rev-vdW-DF2 gives CH2C(CH2)CH2O adsorbed on Ru(10-11) a shortest adsorbate-to-substrate C–Ru bond distance of 2.16 Å, a shortest adsorbate-to-substrate H–Ru bond distance of 1.98 Å, a shortest adsorbate-to-substrate O–Ru bond distance of 2.07 Å, a longest carbon-carbon bond length in the adsorbate of 1.52 Å, a C–H bond distance in the adsorbate of 1.15 Å and a C–O bond distance in the adsorbate of 1.44 Å.